At the r2SCAN level, AuCd₂LaTe₄ (No. 10) shows an avg. NN distance at the Cd site (6 neighbors) of 3.088 Å.

At the r2SCAN level, CdSe₄V₂ (No. 12) shows an avg. NN distance at the Cd site (6 neighbors) of 2.816 Å.

According to r2SCAN, Cd₂O₈Zr₃ (No. 12) has an avg. NN distance at the Cd site (6 neighbors) of 2.448 Å.

According to r2SCAN, CdMgPbSnTe₄ (No. 10) has an avg. NN distance at the Cd site (6 neighbors) of 3.042 Å.

At the HSE06 level, SrCd5Se6 (C2/m) shows an avg. NN distance at the Cd site (6 neighbors) of 2.870 Å.

At the r2SCAN level, Cd₇S₅Se₂ (No. 12) shows an avg. NN distance at the Cd site (6 neighbors) of 2.762 Å.

According to r2SCAN, CdO₈P₂Ti (No. 12) has an avg. NN distance at the Cd site (6 neighbors) of 2.371 Å.

At the r2SCAN level, CdPbS₄Sn₂ (No. 10) shows an avg. NN distance at the Cd site (6 neighbors) of 2.820 Å.

At the r2SCAN level, CdO₅Sr₄ (No. 12) shows an avg. NN distance at the Cd site (6 neighbors) of 2.487 Å.

At the r2SCAN level, Cd₃Hg₃Se₅Te (No. 12) shows an avg. NN distance at the Cd site (6 neighbors) of 2.900 Å.

According to r2SCAN, ordered Mg₀.₅Cd₀.₅SnTe₂ (No. 10) has an avg. NN distance at the Cd site (6 neighbors) of 3.058 Å.